Calculated properties

Crystal  Space group  Case  Method  Remark  E_surf [J/m²]  expt.
Li₄OF₂ (0001) surface  R3̄m, rhombohedral  -  DFT (r2SCAN)  -  0.28  -
FrK2As  P63cm  (0001) surface  DFT (r2SCAN)  -  0.13  -
Ba₂Sb₂Te₅ (010) surface  P2₁/c, monoclinic  -  DFT (r2SCAN)  -  0.28  -
Tl₃In₂O₁₀H₅ (010) surface  Pnma, orthorhombic  -  r²SCAN+rVV10  -  0.74  -
Na3BO3  P63/m  (0001) surface  DFT (r2SCAN)  -  0.38  -
GaMn₂SrGe (104) surface  I4mm, tetragonal  -  DFT (r2SCAN)  -  1.09  -
Au₃Pd₄V₂ (001) surface  Immm, orthorhombic  -  DFT (r2SCAN)  -  1.01  -
FeMnSi₂ (010) surface  P2₁, monoclinic  -  DFT (r2SCAN)  -  1.88  -
KTl3Co8S8  P4/mmm  (001) surface  DFT (r2SCAN)  -  0.20  -
WO2I2  I4/m  (110) surface  r²SCAN+D4  -  0.06  -
Cr₄LuSi₂ (110) surface  Pnnm, orthorhombic  -  DFT (r2SCAN)  -  1.85  -
V₂P (202̄1) surface  P6̄2m, hexagonal  -  DFT (r2SCAN)  -  2.11  -
TiFeAl  Cmcm  (010) surface  DFT-PBEsol  -  2.19  -
SnPo (111) surface  Fm3̄m, cubic  -  r²SCAN+rVV10  -  0.40  -
MoTaC (201) surface  C2/m, monoclinic  -  DFT (r2SCAN)  -  2.98  -
Cs₄SiTe₄ (310) surface  P4̄3m, cubic  -  DFT (r2SCAN)  -  0.06  -
Pb2TiTcO6  C2/m  (100) surface  DFT (r2SCAN)  -  1.21  -
HfTi2O6  C2/m  (001) surface  DFT (r2SCAN)  -  1.01  -
K2MnV2O7  P-421m  (201) surface  r²SCAN+U  perhaps lowered by a distortion  0.54  -
Co₃MnTa₂ (112̄2) surface  P6₃/mmc, hexagonal  -  r²SCAN+rVV10  -  3.03  -
VO₅As (130) surface  Cc, monoclinic  -  DFT (r2SCAN)  may be polar  0.37  -
HgCdO2  P21/c  (10-1) surface  r²SCAN+rVV10  -  0.67  -
Tl2Re3Cl18  P1  (001) surface  r²SCAN+rVV10  may be polar  0.19  -
SrF2  Amm2  (111) surface  DFT (r2SCAN)  perhaps lowered by a distortion  0.70  SrF2 (Fm-3m): surface energy 0.42 J/m² (single crystal, (111) face, cleavage)
B20 MnSi (111) surface  P2₁3, cubic  -  DFT-PBEsol  -  2.71  -
Ag4TaSb3O12  R3m  (10-11) surface  DFT (r2SCAN)  may be polar  1.37  -
La3Fe4Sn13  Pm-3n  (111) surface  DFT (r2SCAN)  -  0.79  -
Fe₂VB₄ (101) surface  Immm, orthorhombic  -  DFT (r2SCAN)  -  2.47  -
InNaS₂ (101̄7) surface  R3̄m, rhombohedral  -  DFT (r2SCAN)  -  0.43  -
MoMn₂F₇ (011) surface  C222₁, orthorhombic  -  DFT (r2SCAN)  -  0.67  -
Ni₂₃La₆ (100) surface  Fm3̄m, cubic  -  DFT (r2SCAN)  -  1.37  -
NbZrSi (201) surface  Pnma, orthorhombic  -  DFT (r2SCAN)  -  2.46  -